HfSbS4, P_S center (next to 2 Hf and 1 Sb) in a sheet, on 1 of 24 sublattice sites by PBEsol -> electronic density of states near the Fermi level (within about 0.4 eV) 0.266 states/eV per atom
ordered In0.25Ga0.5Al0.25As (C2/m), V_In^× center, supercell size: 32 atoms, reference: pure elements by LDA (remark: doubtful: it includes the strain energy of another functional's geometry) -> E_f 1.16 eV